Simulation summary

Formula; Case; Method; Remark; Result
a free-standing (001) film of 6 cation layers cut from polar orthorhombic (Pca21) ZrO2; polar axis c, with 1 NH3 taken up on each face per 27 Å² cell, faces named by its polarization as cut; r2SCAN+rVV10; "not checked against measurements; the film left that phase as it relaxed, and what it became depends on the search"; "mean Bader charge of the cations in cation layer 1 from the face the polarization points toward 2.59 e; mean Bader charge of the cations in cation layer 2 from the face the polarization points toward 2.66 e; mean Bader charge of the cations in cation layer 3 from the face the polarization points toward 2.67 e; mean Bader charge of the cations in cation layer 4 from the face the polarization points toward 2.67 e; mean Bader charge of the cations in cation layer 5 from the face the polarization points toward 2.66 e; mean Bader charge of the cations in cation layer 6 from the face the polarization points toward 2.59 e"
unsupported (100) nanosheet comprising 6 cationic layers of orthorhombic Pca21-Hf0.5Zr0.5O2; polar axis c, Hf and Zr in alternate planes, with 2 × (O added as a peroxide) on each face per 26 Å² cell; r2SCAN+rVV10; not checked against measurements; "mean Bader charge of the cations in cation layer 1 from the face the polarization points toward 2.60 e; mean Bader charge of the cations in cation layer 2 from the face the polarization points toward 2.67 e; mean Bader charge of the cations in cation layer 3 from the face the polarization points toward 2.67 e; mean Bader charge of the cations in cation layer 4 from the face the polarization points toward 2.67 e; mean Bader charge of the cations in cation layer 5 from the face the polarization points toward 2.67 e; mean Bader charge of the cations in cation layer 6 from the face the polarization points toward 2.60 e"
unsupported (111) nanosheet comprising 3 cationic layers of orthorhombic Pca21-HfO2; polar axis c, in-plane lattice relaxed, with areas as cut, bare; r2SCAN+rVV10; not checked against measurements; "mean Bader charge of the cations in cation layer 1 from the face the polarization points toward 2.63 e; mean Bader charge of the cations in cation layer 2 from the face the polarization points toward 2.66 e; mean Bader charge of the cations in cation layer 3 from the face the polarization points toward 2.63 e"